Relaxed structures from a DFT study of an adatom of Mn on free-standing monolayer 2H-WS2

They can include metastable forms and reference structures, such as a clean host or a free molecule. Learned potentials proposed many of the starting structures, and made any amorphous part.

A slab (MnS72W36, charge -1, net moment 2 μB), relaxed in r2SCAN+rVV10:
109
Lattice="19.0199 0 0 -9.5099 16.4717 0 0 0 19" pbc="T T F"
S 3.171 1.83 7.418
S 6.335 1.831 7.402
S 9.51 1.83 7.395
S 12.686 1.831 7.402
S 15.849 1.83 7.418
S -1.583 4.562 7.411
S 1.584 4.563 7.411
S 4.754 4.57 7.402
S 7.925 4.574 7.395
S 11.096 4.574 7.395
S 14.267 4.57 7.402
S -3.168 7.319 7.394
S 0.001 7.314 7.397
S 3.17 7.319 7.394
S 6.341 7.32 7.395
S 9.511 7.321 7.395
S 12.68 7.32 7.395
S -4.755 10.067 7.394
S -1.585 10.065 7.391
S 1.586 10.065 7.391
S 4.756 10.067 7.394
S 7.929 10.07 7.402
S 11.092 10.07 7.402
S -6.35 12.818 7.411
S -3.175 12.814 7.397
S 0 12.811 7.391
S 3.176 12.814 7.397
S 6.35 12.818 7.411
S 9.51 12.81 7.418
S -4.766 15.561 7.411
S -1.586 15.556 7.394
S 1.587 15.556 7.394
S 4.767 15.561 7.411
S 0 1.809 7.466
S -7.942 15.566 7.466
S 7.943 15.567 7.466
W 0 0 9.037
W 3.182 0.023 8.985
W 15.839 0.022 8.985
W 1.611 2.743 8.985
W 4.757 2.746 8.975
W 7.927 2.745 8.958
W 11.094 2.745 8.958
W 14.263 2.746 8.975
W 17.41 2.743 8.985
W -3.17 5.496 8.962
W 0 5.49 8.969
W 3.171 5.496 8.962
W 6.342 5.491 8.958
W 9.51 5.49 8.956
W 12.679 5.491 8.958
W -4.753 8.236 8.956
W -1.584 8.237 8.956
W 1.585 8.237 8.956
W 4.755 8.236 8.956
W 7.925 8.234 8.958
W 11.096 8.234 8.958
W -6.335 10.977 8.962
W -3.167 10.98 8.956
W 0 10.981 8.953
W 3.168 10.98 8.956
W 6.336 10.977 8.962
W 9.511 10.978 8.975
W -4.755 13.726 8.97
W -1.583 13.724 8.956
W 1.584 13.724 8.956
W 4.755 13.726 8.969
W 7.94 13.705 8.985
W 11.081 13.704 8.985
W -3.164 16.469 8.962
W 0 16.47 8.956
W 3.165 16.469 8.962
S 6.35 1.829 10.527
S 9.51 1.828 10.519
S 12.671 1.829 10.527
S -1.594 4.59 10.532
S 1.595 4.59 10.532
S 4.76 4.584 10.527
S 7.927 4.576 10.52
S 11.094 4.576 10.52
S 14.261 4.584 10.527
S -3.169 7.327 10.521
S 0.001 7.326 10.521
S 3.17 7.327 10.521
S 6.339 7.321 10.519
S 9.511 7.319 10.52
S 12.682 7.321 10.519
S -4.748 10.063 10.521
S -1.583 10.067 10.518
S 1.584 10.067 10.518
S 4.749 10.063 10.521
S 7.92 10.058 10.526
S 11.101 10.058 10.527
S -6.331 12.795 10.532
S -3.164 12.808 10.522
S 0 12.809 10.518
S 3.165 12.808 10.521
S 6.332 12.795 10.532
S -4.737 15.557 10.532
S -1.579 15.552 10.521
S 1.58 15.552 10.521
S 4.738 15.557 10.532
S 3.187 1.839 10.561
S 15.834 1.839 10.561
S 9.51 12.792 10.561
S 0 1.953 10.688
S -7.818 15.495 10.688
S 7.818 15.495 10.688
Mn 0 0 11.609

A slab (MnS72W36, charge -1, net moment 6 μB), relaxed in r2SCAN+rVV10:
109
Lattice="19.0199 0 0 -9.5099 16.4717 0 0 0 19" pbc="T T F"
S 0.005 1.812 7.145
S 3.171 1.83 7.106
S 6.338 1.832 7.097
S 9.51 1.829 7.086
S 12.681 1.831 7.095
S 15.843 1.833 7.095
S -1.583 4.558 7.111
S 1.585 4.565 7.111
S 4.757 4.571 7.099
S 7.925 4.575 7.09
S 11.095 4.575 7.088
S 14.264 4.572 7.095
S -3.17 7.317 7.092
S 0 7.313 7.095
S 3.171 7.318 7.095
S 6.339 7.32 7.089
S 9.51 7.32 7.09
S 12.68 7.32 7.087
S -4.756 10.065 7.093
S -1.585 10.064 7.091
S 1.587 10.064 7.093
S 4.757 10.065 7.095
S 7.928 10.065 7.099
S 11.091 10.065 7.098
S -6.348 12.814 7.108
S -3.175 12.813 7.094
S 0.001 12.81 7.091
S 3.176 12.813 7.094
S 6.349 12.816 7.111
S 9.509 12.808 7.106
S -7.938 15.563 7.148
S -4.761 15.559 7.107
S -1.585 15.556 7.093
S 1.587 15.556 7.091
S 4.77 15.562 7.11
S 7.943 15.561 7.146
W 9.512 0.004 8.649
W 11.089 2.743 8.649
W 9.51 5.49 8.648
W 12.678 5.495 8.65
W 0.002 0 8.726
W 3.187 0.023 8.679
W 6.346 0.001 8.657
W 12.677 0.001 8.655
W 15.847 0.037 8.673
W 1.613 2.744 8.683
W 4.755 2.743 8.663
W 7.931 2.745 8.651
W 14.263 2.745 8.66
W 17.402 2.727 8.673
W 0.003 5.492 8.665
W 3.174 5.492 8.66
W 6.345 5.496 8.652
W 15.845 5.491 8.656
W -1.582 8.233 8.652
W 1.581 8.232 8.654
W 4.759 8.233 8.653
W 7.922 8.228 8.652
W 11.098 8.229 8.651
W 14.261 8.231 8.65
W -3.168 10.983 8.652
W 0 10.979 8.65
W 3.17 10.984 8.653
W 6.34 10.975 8.66
W 9.511 10.98 8.664
W 12.681 10.975 8.658
W -4.753 13.723 8.663
W -1.587 13.722 8.651
W 1.588 13.724 8.651
W 4.753 13.722 8.665
W 7.941 13.701 8.683
W 11.079 13.699 8.678
S 3.193 1.841 10.249
S 6.351 1.833 10.216
S 9.511 1.829 10.212
S 12.67 1.833 10.214
S -1.592 4.58 10.219
S 1.592 4.592 10.227
S 4.766 4.58 10.218
S 7.929 4.576 10.21
S 11.093 4.575 10.209
S 14.256 4.58 10.214
S -3.172 7.322 10.212
S -0.001 7.324 10.218
S 3.172 7.325 10.214
S 6.34 7.319 10.215
S 9.511 7.315 10.21
S 12.68 7.319 10.213
S -4.75 10.059 10.212
S -1.584 10.065 10.21
S 1.584 10.065 10.211
S 4.752 10.06 10.214
S 7.925 10.053 10.218
S 11.097 10.053 10.217
S -6.329 12.796 10.225
S -3.165 12.807 10.215
S 0.001 12.809 10.21
S 3.164 12.809 10.217
S 6.328 12.796 10.227
S -4.734 15.552 10.225
S -1.577 15.555 10.211
S 1.582 15.555 10.211
S 4.746 15.558 10.219
S 15.822 1.846 10.251
S 0.011 1.882 10.271
S 9.512 12.782 10.251
S -7.873 15.531 10.258
S 7.88 15.521 10.27
Mn -9.495 16.466 11.914

A slab (MnS72W36, charge -1, net moment 4 μB), relaxed in r2SCAN+rVV10:
109
Lattice="19.0199 0 0 -9.5099 16.4717 0 0 0 19" pbc="T T F"
S 3.165 1.828 7.138
S 6.337 1.83 7.129
S 9.509 1.83 7.118
S 12.681 1.831 7.123
S 15.842 1.836 7.106
S -1.586 4.563 7.133
S 1.586 4.565 7.138
S 4.754 4.573 7.13
S 7.924 4.575 7.12
S 11.093 4.575 7.117
S 14.264 4.572 7.123
S -3.168 7.32 7.119
S 0.001 7.316 7.123
S 3.17 7.319 7.125
S 6.34 7.32 7.119
S 9.509 7.319 7.117
S 12.679 7.32 7.117
S -4.754 10.067 7.12
S -1.584 10.066 7.12
S 1.587 10.065 7.121
S 4.756 10.067 7.123
S 7.926 10.065 7.125
S 11.092 10.066 7.124
S -6.35 12.815 7.133
S -3.172 12.813 7.122
S 0.001 12.811 7.12
S 3.18 12.816 7.126
S 6.353 12.815 7.135
S 9.51 12.803 7.114
S -4.762 15.56 7.137
S -1.586 15.556 7.124
S 1.588 15.555 7.122
S 4.766 15.564 7.134
S -0.001 1.815 7.163
S -7.937 15.563 7.164
S 7.937 15.564 7.162
W 3.178 0.013 8.707
W 6.344 -0.001 8.689
W 9.512 0.003 8.682
W 12.678 0.002 8.684
W 19.018 -0.001 8.743
W 15.849 0.051 8.692
W 1.598 2.745 8.708
W 4.753 2.743 8.694
W 7.93 2.746 8.684
W 11.089 2.748 8.681
W 14.272 2.74 8.689
W 17.395 2.723 8.695
W 0.001 5.492 8.692
W 3.171 5.493 8.69
W 6.344 5.495 8.684
W 9.51 5.49 8.68
W 12.674 5.492 8.68
W 15.846 5.493 8.683
W -1.582 8.235 8.682
W 1.582 8.237 8.685
W 4.76 8.234 8.684
W 7.925 8.228 8.682
W 11.094 8.229 8.68
W 14.263 8.233 8.679
W -6.338 10.975 8.683
W -3.168 10.983 8.682
W 0.002 10.981 8.682
W 3.168 10.983 8.684
W 6.341 10.978 8.686
W 9.51 10.987 8.69
W -4.751 13.723 8.692
W -1.585 13.722 8.684
W 1.586 13.723 8.684
W 4.764 13.729 8.692
W 7.959 13.703 8.694
W 11.064 13.704 8.698
S 6.349 1.831 10.249
S 9.512 1.831 10.246
S 12.673 1.832 10.245
S -1.597 4.576 10.245
S 4.761 4.581 10.25
S 7.928 4.576 10.245
S 11.094 4.576 10.243
S 14.26 4.579 10.244
S -3.17 7.322 10.242
S -0.002 7.325 10.249
S 3.171 7.325 10.247
S 6.342 7.321 10.248
S 9.51 7.317 10.244
S 12.679 7.319 10.242
S -4.752 10.063 10.242
S -1.584 10.066 10.243
S 1.585 10.067 10.246
S 4.754 10.066 10.246
S 7.924 10.057 10.246
S 11.097 10.058 10.245
S -6.341 12.799 10.247
S -3.165 12.807 10.249
S 0.001 12.81 10.246
S 3.173 12.813 10.246
S 6.348 12.804 10.25
S -1.579 15.554 10.245
S 1.586 15.555 10.244
S 4.754 15.568 10.246
S 3.183 1.838 10.274
S 15.832 1.841 10.289
S -0.014 1.874 10.298
S 1.588 4.588 10.259
S 9.51 12.791 10.285
S -7.885 15.523 10.292
S -4.74 15.551 10.257
S 7.902 15.55 10.336
Mn 9.464 16.454 11.894

A slab (MnS72W36, charge -1, net moment 4 μB), relaxed in r2SCAN+rVV10:
109
Lattice="19.0199 0 0 -9.5099 16.4717 0 0 0 19" pbc="T T F"
S 0 1.777 7.341
S 3.163 1.83 7.284
S 6.337 1.828 7.26
S 9.51 1.826 7.255
S 12.684 1.828 7.261
S 15.858 1.829 7.285
S -1.58 4.56 7.287
S 1.58 4.56 7.287
S 4.749 4.576 7.266
S 7.923 4.576 7.255
S 11.098 4.576 7.255
S 14.271 4.576 7.266
S -3.167 7.322 7.274
S 0 7.316 7.28
S 3.167 7.322 7.275
S 6.336 7.324 7.266
S 9.51 7.323 7.26
S 12.684 7.324 7.266
S -4.766 10.077 7.287
S -1.589 10.068 7.28
S 1.589 10.068 7.28
S 4.765 10.077 7.287
S 7.921 10.071 7.284
S 11.098 10.07 7.283
S -6.386 12.836 7.341
S -3.186 12.814 7.287
S 0 12.808 7.275
S 3.186 12.814 7.287
S 6.385 12.836 7.34
S 4.76 15.55 7.286
S -4.76 15.55 7.285
S -1.587 15.551 7.266
S 1.587 15.551 7.266
S 9.509 12.827 7.362
S -7.938 15.549 7.359
S 7.938 15.549 7.36
W 3.197 0.016 8.848
W 6.346 0.002 8.831
W 9.51 -0.001 8.823
W 12.674 0.002 8.832
W 15.824 0.017 8.848
W 4.761 2.749 8.831
W 7.927 2.745 8.817
W 11.094 2.745 8.817
W 14.26 2.749 8.832
W -3.169 5.491 8.837
W 0 5.488 8.847
W 3.169 5.491 8.837
W 6.34 5.49 8.823
W 9.51 5.487 8.817
W 12.681 5.49 8.823
W -4.753 8.235 8.837
W -1.585 8.236 8.84
W 1.585 8.236 8.84
W 4.754 8.235 8.837
W 7.924 8.228 8.831
W 11.096 8.228 8.831
W 9.51 10.947 8.845
W -3.172 10.981 8.847
W 0 10.98 8.84
W 3.172 10.982 8.848
W -1.585 13.725 8.837
W 1.584 13.725 8.837
W 1.593 2.741 8.864
W 17.428 2.741 8.864
W 6.347 10.976 8.864
W 12.672 10.976 8.864
W -4.756 13.733 8.864
W 4.756 13.733 8.865
W 7.952 13.744 8.945
W 11.067 13.745 8.945
W 9.511 16.436 8.944
S 3.196 1.848 10.416
S 6.352 1.837 10.389
S 9.51 1.833 10.381
S 12.669 1.836 10.389
S 15.825 1.848 10.417
S -1.589 4.583 10.412
S 1.59 4.583 10.412
S 4.763 4.579 10.393
S 7.928 4.573 10.38
S 11.092 4.573 10.381
S 14.258 4.579 10.393
S -3.171 7.32 10.401
S 0 7.322 10.405
S 3.17 7.32 10.401
S 6.34 7.311 10.393
S 9.51 7.306 10.389
S 12.68 7.312 10.393
S 7.924 10.034 10.415
S 11.096 10.034 10.416
S -4.751 10.057 10.412
S -1.584 10.065 10.405
S 1.584 10.065 10.405
S 4.75 10.057 10.412
S -3.161 12.811 10.412
S 0 12.811 10.401
S 3.16 12.811 10.412
S -4.728 15.569 10.416
S -1.578 15.561 10.393
S 1.578 15.561 10.393
S 4.728 15.569 10.416
S 0.001 1.846 10.45
S -6.326 12.802 10.45
S 6.325 12.802 10.451
S 9.51 12.698 10.574
S -7.827 15.613 10.573
S 7.827 15.612 10.575
Mn 9.51 14.643 11.745

A slab (MnS72W36, charge -1, net moment 2 μB), relaxed in r2SCAN+rVV10:
109
Lattice="19.0199 0 0 -9.5099 16.4717 0 0 0 19" pbc="T T F"
S 3.164 1.827 7.419
S 6.336 1.827 7.392
S 9.51 1.828 7.382
S 12.683 1.827 7.393
S 15.855 1.827 7.42
S -1.578 4.558 7.42
S 1.579 4.558 7.419
S 4.749 4.577 7.396
S 7.924 4.576 7.382
S 11.096 4.576 7.383
S 14.272 4.577 7.396
S -3.167 7.322 7.405
S 0 7.318 7.409
S 3.167 7.322 7.405
S 6.335 7.325 7.395
S 9.51 7.324 7.393
S 12.685 7.325 7.396
S -4.766 10.08 7.42
S -1.587 10.067 7.409
S 1.588 10.067 7.409
S 4.767 10.079 7.419
S 7.926 10.073 7.422
S 11.096 10.071 7.42
S -3.188 12.814 7.419
S 0 12.808 7.405
S 3.188 12.814 7.419
S -1.586 15.55 7.396
S 1.587 15.549 7.395
S -4.76 15.552 7.419
S 4.762 15.553 7.422
S 0 1.783 7.476
S -6.381 12.834 7.476
S 6.379 12.834 7.474
S 9.509 12.835 7.504
S -7.945 15.545 7.503
S 7.945 15.544 7.504
W 7.928 2.746 8.947
W 11.092 2.746 8.947
W 9.51 5.487 8.947
W 3.198 0.015 8.989
W 6.35 0.002 8.963
W 9.511 0.001 8.952
W 12.669 0.003 8.964
W 15.827 0.018 8.992
W 1.594 2.74 8.998
W 17.424 2.739 8.998
W 4.762 2.752 8.963
W 14.256 2.752 8.964
W -3.169 5.491 8.968
W 0.002 5.492 8.978
W 3.168 5.491 8.967
W 6.343 5.49 8.952
W 12.679 5.489 8.952
W -4.753 8.236 8.968
W -1.584 8.236 8.97
W 1.584 8.236 8.97
W 4.754 8.235 8.967
W 7.922 8.224 8.964
W 11.097 8.224 8.964
W -3.167 10.981 8.978
W 0 10.98 8.97
W 3.169 10.98 8.978
W 6.347 10.976 8.998
W 9.515 10.951 8.992
W 12.67 10.973 8.998
W -4.754 13.736 8.998
W -1.585 13.724 8.967
W 1.584 13.725 8.967
W 4.754 13.735 8.999
W 7.943 13.737 9.082
W 11.072 13.74 9.083
W 9.51 16.445 9.083
S 6.354 1.838 10.518
S 9.51 1.835 10.512
S 12.665 1.838 10.519
S -1.589 4.585 10.542
S 1.59 4.584 10.543
S 4.764 4.582 10.523
S 7.93 4.572 10.512
S 11.09 4.572 10.512
S 14.256 4.582 10.524
S -3.17 7.32 10.531
S 0 7.325 10.537
S 3.171 7.32 10.53
S 6.338 7.31 10.524
S 9.51 7.303 10.519
S 12.682 7.309 10.524
S -4.749 10.057 10.542
S -1.58 10.063 10.537
S 1.581 10.063 10.537
S 4.749 10.056 10.543
S -3.159 12.811 10.543
S 0 12.811 10.53
S 3.159 12.81 10.543
S -1.575 15.56 10.523
S 1.575 15.56 10.524
S 0 1.854 10.583
S 3.202 1.854 10.551
S 15.817 1.856 10.554
S 7.921 10.026 10.551
S 11.101 10.024 10.554
S -6.319 12.799 10.583
S 6.318 12.798 10.584
S -4.718 15.572 10.551
S 4.719 15.572 10.551
S 9.508 12.676 10.73
S -7.809 15.623 10.73
S 7.807 15.622 10.73
Mn 9.509 14.641 11.618

A slab (MnS72W36, charge -1, net moment 4 μB), relaxed in HSE06:
109
Lattice="18.9535 0 0 -9.4768 16.4142 0 0 0 19" pbc="T T F"
S -0.001 1.817 6.602
S 3.158 1.823 6.595
S 6.316 1.824 6.589
S 9.476 1.822 6.587
S 12.636 1.824 6.589
S 15.794 1.823 6.595
S -1.58 4.555 6.594
S 1.578 4.555 6.593
S 4.737 4.558 6.589
S 7.897 4.559 6.587
S 11.055 4.559 6.587
S 14.214 4.558 6.589
S -3.16 7.294 6.589
S -0.001 7.291 6.59
S 3.159 7.294 6.589
S 6.316 7.295 6.587
S 9.476 7.294 6.587
S 12.636 7.295 6.587
S -4.74 10.03 6.589
S -1.58 10.031 6.588
S 1.578 10.031 6.588
S 4.738 10.03 6.589
S 7.898 10.031 6.589
S 11.054 10.031 6.589
S -6.322 12.769 6.594
S -3.163 12.768 6.59
S -0.001 12.766 6.588
S 3.161 12.768 6.59
S 6.32 12.769 6.594
S 9.476 12.766 6.595
S -7.903 15.505 6.601
S -4.743 15.503 6.593
S -1.58 15.503 6.589
S 1.579 15.503 6.589
S 4.741 15.503 6.594
S 7.902 15.505 6.602
W 6.318 0.001 8.145
W 9.476 0 8.143
W 12.634 0.001 8.146
W 4.74 2.737 8.146
W 7.897 2.735 8.143
W 11.055 2.735 8.143
W 14.212 2.737 8.146
W -0.001 5.47 8.147
W 3.159 5.471 8.145
W 6.318 5.472 8.143
W 9.476 5.471 8.142
W 12.634 5.472 8.143
W 15.793 5.471 8.145
W -4.739 8.207 8.143
W -1.58 8.206 8.144
W 1.579 8.206 8.144
W 4.738 8.207 8.143
W 7.896 8.206 8.143
W 11.056 8.206 8.143
W -3.16 10.943 8.144
W -0.001 10.942 8.143
W 3.158 10.943 8.144
W 6.318 10.941 8.146
W 9.476 10.939 8.146
W 12.634 10.941 8.145
W -4.74 13.679 8.147
W -1.581 13.678 8.144
W 1.579 13.678 8.144
W 4.739 13.679 8.147
W -0.001 0 8.163
W 3.159 0.003 8.152
W 15.793 0.003 8.152
W 1.582 2.734 8.152
W 17.37 2.734 8.152
W 7.899 13.676 8.152
W 11.053 13.676 8.152
S -0.001 1.829 9.715
S 3.166 1.828 9.708
S 6.319 1.825 9.7
S 9.476 1.823 9.698
S 12.633 1.825 9.7
S 15.786 1.828 9.708
S -1.581 4.563 9.704
S 1.58 4.563 9.703
S 4.74 4.56 9.7
S 7.898 4.56 9.698
S 11.054 4.56 9.698
S 14.211 4.56 9.7
S -3.161 7.296 9.699
S -0.001 7.295 9.7
S 3.159 7.296 9.699
S 6.317 7.295 9.698
S 9.476 7.293 9.698
S 12.635 7.295 9.698
S -4.739 10.029 9.699
S -1.579 10.031 9.698
S 1.578 10.031 9.698
S 4.737 10.029 9.699
S 7.897 10.027 9.7
S 11.055 10.028 9.7
S -6.316 12.763 9.703
S -3.16 12.766 9.7
S -0.001 12.765 9.698
S 3.158 12.766 9.7
S 6.314 12.763 9.704
S 9.476 12.757 9.708
S -7.893 15.499 9.715
S -4.735 15.501 9.703
S -1.578 15.502 9.699
S 1.577 15.502 9.699
S 4.734 15.501 9.704
S 7.892 15.499 9.715
Mn 9.469 16.41 12.413

A slab (MnS72W36, charge -1, net moment 2 μB), relaxed in HSE06:
109
Lattice="18.9535 0 0 -9.4768 16.4142 0 0 0 19" pbc="T T F"
S 3.162 1.826 7.344
S 6.313 1.825 7.328
S 9.477 1.824 7.319
S 12.64 1.825 7.328
S 15.791 1.825 7.344
S -1.579 4.541 7.343
S 1.579 4.541 7.343
S 4.737 4.555 7.329
S 7.897 4.559 7.319
S 11.057 4.559 7.319
S 14.216 4.554 7.329
S -3.157 7.293 7.32
S 0 7.286 7.324
S 3.158 7.293 7.32
S 6.318 7.295 7.32
S 9.477 7.296 7.32
S 12.636 7.295 7.319
S -4.739 10.033 7.32
S -1.58 10.03 7.317
S 1.581 10.03 7.318
S 4.74 10.033 7.321
S 7.901 10.034 7.33
S 11.053 10.034 7.329
S -6.334 12.776 7.343
S -3.167 12.771 7.324
S 0 12.767 7.317
S 3.168 12.771 7.325
S 6.334 12.776 7.344
S 9.477 12.763 7.345
S -4.755 15.511 7.343
S -1.582 15.502 7.319
S 1.582 15.502 7.32
S 4.755 15.511 7.344
S 0 1.795 7.405
S -7.922 15.517 7.405
S 7.921 15.516 7.404
W 3.171 0.035 8.912
W 6.324 -0.001 8.884
W 9.477 -0.001 8.876
W 12.63 -0.001 8.884
W 15.783 0.034 8.912
W 1.616 2.729 8.912
W 4.742 2.738 8.898
W 7.901 2.737 8.878
W 11.053 2.737 8.878
W 14.211 2.737 8.898
W 17.338 2.728 8.911
W -3.161 5.477 8.884
W 0 5.47 8.895
W 3.161 5.477 8.885
W 6.321 5.473 8.879
W 9.477 5.471 8.876
W 12.633 5.473 8.879
W -4.737 8.207 8.876
W -1.578 8.208 8.877
W 1.579 8.208 8.878
W 4.738 8.207 8.877
W 7.897 8.204 8.88
W 11.057 8.204 8.879
W -6.313 10.938 8.885
W -3.157 10.943 8.877
W 0 10.943 8.874
W 3.158 10.943 8.878
W 6.314 10.938 8.886
W 9.477 10.939 8.899
W -4.74 13.679 8.894
W -1.579 13.677 8.877
W 1.579 13.677 8.877
W 4.74 13.679 8.895
W 7.922 13.651 8.913
W 11.032 13.651 8.912
W 9.475 16.412 8.99
S 6.331 1.824 10.443
S 9.477 1.822 10.435
S 12.623 1.824 10.444
S 4.745 4.57 10.444
S 7.9 4.56 10.435
S 11.054 4.561 10.435
S 14.209 4.57 10.443
S -3.159 7.302 10.438
S 0 7.301 10.439
S 3.159 7.302 10.438
S 6.317 7.295 10.436
S 9.477 7.292 10.436
S 12.637 7.295 10.435
S -4.731 10.027 10.438
S -1.578 10.032 10.434
S 1.578 10.032 10.434
S 4.732 10.027 10.439
S 7.892 10.019 10.445
S 11.063 10.019 10.444
S -3.153 12.763 10.439
S 0 12.765 10.434
S 3.153 12.763 10.44
S -1.573 15.498 10.437
S 1.573 15.498 10.437
S 3.184 1.839 10.488
S 15.769 1.839 10.489
S -1.592 4.574 10.45
S 1.592 4.574 10.451
S -6.311 12.749 10.45
S 6.312 12.749 10.451
S 9.477 12.738 10.489
S -4.719 15.505 10.45
S 4.719 15.505 10.451
S 0.001 1.954 10.613
S -7.784 15.438 10.614
S 7.784 15.438 10.615
Mn 0 0.001 11.683

A slab (MnS72W36, charge -2, net moment 3 μB), relaxed in r2SCAN+rVV10:
109
Lattice="19.0199 0 0 -9.5099 16.4717 0 0 0 19" pbc="T T F"
S 3.181 1.836 7.12
S 6.337 1.833 7.146
S 9.511 1.831 7.138
S 15.847 1.834 7.145
S 4.756 4.572 7.148
S 7.926 4.577 7.141
S 11.096 4.577 7.144
S -0.001 7.309 7.15
S 3.168 7.318 7.146
S 6.341 7.322 7.14
S 9.511 7.323 7.147
S 12.681 7.322 7.144
S -1.588 10.062 7.149
S 1.584 10.063 7.147
S 4.756 10.065 7.15
S -3.177 12.812 7.147
S -0.001 12.809 7.145
S 3.173 12.811 7.144
S -1.586 15.554 7.143
S 1.585 15.555 7.145
S 0.001 1.812 7.2
S 12.684 1.834 7.151
S -1.586 4.558 7.168
S 1.583 4.559 7.162
S 14.265 4.572 7.155
S -3.17 7.318 7.152
S -4.757 10.065 7.154
S 7.93 10.069 7.158
S 11.092 10.069 7.16
S -6.352 12.818 7.17
S 6.348 12.817 7.167
S 9.512 12.816 7.166
S -7.94 15.566 7.203
S -4.767 15.559 7.159
S 4.765 15.559 7.162
S 7.938 15.564 7.204
W 6.344 0.002 8.704
W 9.508 0.006 8.7
W 12.674 0.001 8.708
W 15.838 0.043 8.728
W 3.177 0.064 8.717
W 1.645 2.712 8.717
W 4.742 2.737 8.711
W 7.932 2.745 8.7
W 11.088 2.745 8.703
W 14.273 2.739 8.718
W 17.396 2.725 8.729
W -0.003 5.487 8.719
W 3.174 5.49 8.706
W 6.344 5.498 8.702
W 9.51 5.491 8.703
W 12.676 5.499 8.708
W 15.847 5.491 8.714
W -1.579 8.231 8.71
W 1.579 8.231 8.707
W 4.759 8.229 8.705
W 7.919 8.229 8.708
W 11.101 8.229 8.71
W 14.259 8.23 8.71
W -6.339 10.979 8.718
W -3.168 10.987 8.71
W -0.001 10.979 8.705
W 3.167 10.986 8.706
W 6.337 10.977 8.714
W 9.51 10.989 8.723
W -4.752 13.721 8.718
W -1.591 13.722 8.704
W 1.589 13.721 8.704
W 4.745 13.719 8.718
W 7.94 13.704 8.739
W 11.081 13.708 8.741
W -0.002 0.002 8.784
S 3.194 1.842 10.323
S 6.346 1.833 10.263
S 9.508 1.83 10.264
S 12.671 1.833 10.268
S 15.829 1.841 10.316
S -1.592 4.576 10.277
S 1.597 4.569 10.266
S 4.762 4.578 10.264
S 7.926 4.575 10.261
S 11.092 4.575 10.264
S 14.257 4.579 10.271
S -3.17 7.323 10.271
S 0.002 7.318 10.272
S 3.17 7.32 10.265
S 6.339 7.318 10.268
S 9.509 7.316 10.266
S 12.68 7.319 10.274
S -4.75 10.061 10.271
S -1.583 10.065 10.267
S 1.583 10.064 10.265
S 4.749 10.059 10.266
S 7.923 10.056 10.273
S 11.096 10.056 10.275
S -6.328 12.802 10.285
S -3.165 12.811 10.273
S -0.001 12.81 10.263
S 3.161 12.807 10.273
S 6.324 12.798 10.281
S 9.511 12.792 10.311
S -7.869 15.549 10.338
S 7.861 15.529 10.321
S -4.748 15.567 10.265
S -1.583 15.556 10.261
S 1.578 15.555 10.262
S 4.739 15.557 10.272
S 0.014 1.863 10.368
Mn 0.016 0.027 11.88

A slab (MnS72W36, charge -2, net moment 3 μB), relaxed in r2SCAN+rVV10:
109
Lattice="19.0199 0 0 -9.5099 16.4717 0 0 0 19" pbc="T T F"
S 9.511 1.83 7.136
S 12.684 1.833 7.144
S 15.841 1.837 7.118
S 7.924 4.575 7.142
S 11.095 4.575 7.137
S 14.265 4.571 7.142
S -3.166 7.321 7.139
S 0.004 7.316 7.141
S 3.173 7.32 7.147
S 6.34 7.321 7.138
S 9.51 7.321 7.138
S 12.68 7.321 7.134
S -4.753 10.067 7.14
S -1.582 10.067 7.14
S 1.59 10.066 7.143
S 4.758 10.068 7.144
S 7.929 10.068 7.148
S 11.092 10.068 7.144
S -3.17 12.814 7.139
S 0.004 12.813 7.142
S 3.182 12.817 7.144
S 9.51 12.805 7.133
S -1.583 15.558 7.145
S 1.59 15.556 7.141
S 0 1.814 7.195
S 3.166 1.829 7.159
S 6.337 1.833 7.151
S -1.581 4.564 7.154
S 1.587 4.564 7.162
S 4.756 4.571 7.153
S -6.346 12.818 7.155
S 6.355 12.819 7.16
S -7.937 15.564 7.195
S -4.763 15.561 7.16
S 4.771 15.563 7.157
S 7.941 15.566 7.191
W 3.183 0.022 8.731
W 6.345 0 8.709
W 9.515 0.007 8.7
W 12.68 0.003 8.702
W 15.851 0.064 8.713
W 1.609 2.744 8.732
W 4.749 2.741 8.716
W 7.935 2.744 8.702
W 11.088 2.745 8.698
W 14.279 2.739 8.707
W 17.381 2.722 8.713
W -3.172 5.493 8.7
W 0.005 5.497 8.712
W 3.173 5.493 8.711
W 6.344 5.5 8.703
W 9.511 5.491 8.697
W 12.678 5.497 8.696
W -1.577 8.234 8.699
W 1.58 8.235 8.703
W 4.764 8.235 8.703
W 7.921 8.229 8.701
W 11.1 8.231 8.698
W 14.261 8.232 8.696
W -6.337 10.976 8.702
W -3.166 10.988 8.699
W 0.003 10.982 8.7
W 3.173 10.988 8.703
W 6.342 10.979 8.706
W 9.512 10.992 8.71
W -4.743 13.723 8.711
W -1.587 13.722 8.701
W 1.593 13.724 8.702
W 4.761 13.727 8.712
W 7.967 13.701 8.718
W 11.061 13.695 8.719
W 9.509 16.47 8.775
S 3.186 1.84 10.301
S 6.35 1.833 10.266
S 9.514 1.831 10.264
S 12.676 1.835 10.26
S 15.831 1.844 10.316
S -0.016 1.883 10.325
S -1.595 4.578 10.261
S 1.589 4.591 10.278
S 4.764 4.581 10.268
S 7.93 4.577 10.26
S 11.096 4.577 10.257
S 14.261 4.579 10.259
S -3.17 7.324 10.256
S -0.001 7.326 10.267
S 3.174 7.328 10.264
S 6.343 7.322 10.267
S 9.513 7.319 10.258
S 12.681 7.32 10.259
S -4.75 10.062 10.256
S -1.582 10.067 10.258
S 1.587 10.068 10.261
S 4.755 10.066 10.264
S 7.927 10.058 10.263
S 11.098 10.059 10.261
S -6.335 12.799 10.264
S -3.162 12.806 10.267
S 0.003 12.811 10.26
S 3.173 12.814 10.266
S 6.347 12.805 10.268
S 9.512 12.789 10.31
S -7.873 15.516 10.313
S -4.737 15.55 10.275
S -1.575 15.555 10.261
S 1.587 15.557 10.261
S 4.756 15.569 10.262
S 7.896 15.549 10.361
Mn 9.48 16.465 11.882
